Within DFT (PBE), ordered CdS0.5Se0.5 (P-4m2) (+3% (110) biaxial strain, out-of-plane dimension fixed) is found to have a strain energy per atom of 13.83 meV/atom and an average in-plane stress (σxx + σyy)/2 (tensile > 0) of 2.744 GPa.

In2Sc5N7 (I4/mmm) (+1.5% axial strain along [001] at fixed cross-section) was studied in DFT (PBE), where its strain energy per atom equals 2.270 meV/atom and its uniaxial stress σ (positive in tension) equals 4.203 GPa.